Simulation summary

With DFT-PBEsol, we obtain for Ni substituting for Cr in rhombohedral CuCrS2 (copper chromium disulfide) (R3m) (site fraction 1/7) (remark: doubtful) a net spin moment of the cell of 15 μB and a largest spin moment on one atom of 2.443 μB.
Calculations on a neutral Cl vacancy (site 1 of 3) in KNa4Cl5 (C2/m) (30-atom cell) with DFT-PBE (remark: doubtful: it relaxed to a cell whose proportions differ from the given one's by over 8%) yield a net spin moment of the cell of 0.924 μB and a largest spin moment on one atom of 0.017 μB.
With DFT-PBEsol, we obtain for Bi substituting for Ge in GeHfO4 (P63mc) (1 in 6) a net spin moment of the cell of 1 μB and a largest spin moment on one atom of 0.156 μB.
Calculations on a neutral missing Sc atom (site 2 of 2) in tetragonal Sc3Y2N5 (scandium yttrium nitride) (I4/mmm) (50 atoms per supercell) with DFT-PBE yield a net spin moment of the cell of 0.915 μB and a largest spin moment on one atom of 0.139 μB.
With DFT-PBE, we obtain for Al substituting for Si in wurtzite carborundum (5.56% Al-doped, under -0.5% (0001) epitaxial strain) (remark: doubtful) a net spin moment of the cell of 0.338 μB and a largest spin moment on one atom of 0.027 μB.
Calculations on Au substituting for Cd (next to 3 S and 1 Se) in trigonal ordered CdS0.5Se0.5 (P3m1) (site fraction 1/18) with BLYP+D3 (remark: doubtful) yield a net spin moment of the cell of 0.217 μB and a largest spin moment on one atom of 0.055 μB.
With DFT-PBEsol, we obtain for Au substituting for Ru in tetragonal Ru-Pt-Co-Al compound RuPtCoAl3 (P4mm) (site fraction 1/4) (remark: doubtful) a net spin moment of the cell of 1.873 μB.
Calculations on Mn substituting for Zn in tetragonal Cd2ZnTe3 (cadmium zinc telluride) (I-4m2) (site fraction 1/5) with DFT-PBEsol (remark: doubtful) yield a net spin moment of the cell of 5.001 μB.
With DFT (LDA), we obtain for N substituting for O (site 1 of 8) in monoclinic ordered Hf0.25Ti0.75O2 (Cm) (site fraction 1/24) a net spin moment of the cell of 1 μB and a largest spin moment on one atom of 0.409 μB.
Calculations on Zn substituting for Al in LuGa2AlO6 (R3) (1 in 4) with PBE+D3(BJ) yield a net spin moment of the cell of 1 μB and a largest spin moment on one atom of 0.111 μB.
With DFT-PBEsol, we obtain for a neutral F interstitial in ScLaBiFeO6 (R3) (30-atom cell) (remark: not the ground state) a net spin moment of the cell of 8 μB and a largest spin moment on one atom of 3.733 μB.
With DFT (LDA), we obtain for In substituting for Sn in trigonal ZrSnSe4 (zirconium tin selenide) (P-3m1) (site fraction 1/4) (remark: doubtful: the moment doesn't fit the electron count, so bands are partly filled on this k-mesh) a net spin moment of the cell of 0.705 μB and a largest spin moment on one atom of 0.106 μB.
Calculations on Ge substituting for Al (5-fold site) in rhombohedral Al2O3 (aluminium oxide) (R3m) (site fraction 1/14) with DFT-r2SCAN (remark: doubtful) yield a net spin moment of the cell of 1 μB.
Calculations on a neutral missing O atom (next to 4 Cr) in a sheet of Cr3AlO4Cl4 (24 atoms per supercell) with DFT-PBEsol yield a net spin moment of the cell of 18 μB and a largest spin moment on one atom of 2.719 μB.
With DFT-PBEsol, we obtain for N substituting for O (next to 1 Co and 3 Cr) in cubic CoMgCr4O8 (cobalt magnesium chromium oxide) (F-43m) (12.5% N-doped) (remark: not the ground state; doubtful: the cell isn't fully relaxed) a net spin moment of the cell of 10.81 μB and a largest spin moment on one atom of 2.266 μB.
Calculations on Sb substituting for Ge in tetragonal ordered Sn0.5Ge0.5S2 (I-4) (site fraction 1/5) with RPBE yield a net spin moment of the cell of 1 μB and a largest spin moment on one atom of 0.194 μB.
Calculations on Ga substituting for Pb in orthorhombic PbF2 (lead difluoride) (Immm) (+1.6% (110) epitaxial strain, dopant fraction 1/8) with HSE06@PBE (remark: doubtful) yield a net spin moment of the cell of 1 μB.
With PBE+D4, we obtain for Sb substituting for Te in hexagonal BiTeCl (bismuth telluride chloride) (P6_3mc) (with 25% antimony and +4.5% equibiaxial strain parallel to (0001) in the ordered crystal's frame) (remark: doubtful) a net spin moment of the cell of 0.225 μB and a largest spin moment on one atom of 0.055 μB.
With DFT-PBE, we obtain for F substituting for O (site 1 of 2) in trigonal Mg2SiO4 (dimagnesium silicate) (P-3m1) (site fraction 1/24) a net spin moment of the cell of 1 μB and a largest spin moment on one atom of 1.018 μB.
Calculations on Au substituting for Cd in rhombohedral ordered Cd0.5Zn0.5Se (R3m) (site fraction 1/7) with DFT-PBEsol (remark: doubtful) yield a net spin moment of the cell of 0.000 μB and a largest spin moment on one atom of 0.000 μB.
Calculations on a neutral Al vacancy in ScAlO3 (R3c) (40-atom cell) with DFT-PBEsol yield a net spin moment of the cell of 3 μB and a largest spin moment on one atom of 0.350 μB.
With DFT (LDA), we obtain for S substituting for Br (6-fold site) in Li6VBr8 (I4/mmm) (1 in 16) a net spin moment of the cell of 5 μB and a largest spin moment on one atom of 2.142 μB.
With DFT-PBEsol, we obtain for Bi substituting for Si in beta-trisilicon tetranitride (site fraction 1/12) (remark: doubtful) a net spin moment of the cell of 0.499 μB and a largest spin moment on one atom of 0.093 μB.
With DFT-r2SCAN, we obtain for a neutral native Al interstitial in tetragonal gamma-lithium metaaluminate (32 atoms per supercell) a net spin moment of the cell of 1 μB and a largest spin moment on one atom of 0.055 μB.
With PBE+D3(BJ), we obtain for Hg substituting for Al in trigonal GaAlPSb (P3m1) (11.1% Hg-doped) (remark: doubtful) a net spin moment of the cell of 0.113 μB and a largest spin moment on one atom of 0.020 μB.
With DFT-PBEsol, we obtain for F substituting for O in HfO2 (P42/nmc) (under -3% of biaxial strain in the (001) plane, 12.5% F) (remark: doubtful) a net spin moment of the cell of 0.201 μB and a largest spin moment on one atom of 0.039 μB.
Calculations on a neutral missing H atom in monoclinic KH2N (P2_1/m) (32 atoms per supercell) with DFT-PBE yield a net spin moment of the cell of 1 μB and a largest spin moment on one atom of 0.583 μB.
With DFT-PBE, we obtain for Ge substituting for Ga in rhombohedral InGaS3 (indium gallium sulfide) (R32) (25% Ge-doped) (remark: doubtful: the moment doesn't fit the electron count, so bands are partly filled on this k-mesh) a net spin moment of the cell of 0.875 μB and a largest spin moment on one atom of 0.124 μB.
Calculations on a neutral missing Ga atom in 2H-gallium(III) phosphide (biaxial ε∥ = -1.5% on (0001), 36 atoms/cell) with DFT (LDA) (remark: doubtful) yield a net spin moment of the cell of 0.215 μB and a largest spin moment on one atom of 0.025 μB.
With DFT-PBEsol, we obtain for Ga substituting for Ge in tetragonal SiGe2N4 (I-42d) (site fraction 1/8) a net spin moment of the cell of 0.999 μB and a largest spin moment on one atom of 0.074 μB.
With DFT-PBE, we obtain for Ni substituting for Co (site 2 of 2) in TaWCo6 (P-6m2) (16.7% Ni) (remark: doubtful) a net spin moment of the cell of 1.803 μB.
With DFT-PBE, we obtain for a neutral missing O atom in scheelite-type lutetium vanadate (24 atoms per supercell) a net spin moment of the cell of 1.998 μB.